Calculated properties

At the r2SCAN meta-GGA level, TaIrCo4 (space group F-43m) (+0.75% biaxial strain in the (001) plane) (remark: doubtful) shows an atomic orbital magnetic moment (most magnetic element) of 0.068 μ_B, an E_strained − E_unstrained of 1.419 meV atom⁻¹ and an average in-plane stress (tensile positive) of 2.656 GPa. According to DFT (PBEsol), GaPdRhNi (space group F-43m, #216) has an atomic orbital magnetic moment (most magnetic element) of 0.075 μ_B. At the DFT (PBEsol) level, AlNiAuMn (space group Pmmm, #47) (on the lattice of MnRhNiAl) shows an atomic orbital magnetic moment (most magnetic element) of 0.009 μ_B. At the DFT (PBEsol) level, Fe2CoMn (space group P4/mmm, #123) (+0.75% uniaxial strain along [001]) shows an atomic orbital magnetic moment (most magnetic element) of 0.049 μ_B, an E_strained − E_unstrained of 0.286 meV atom⁻¹ and a tension-positive uniaxial stress of 1.107 GPa.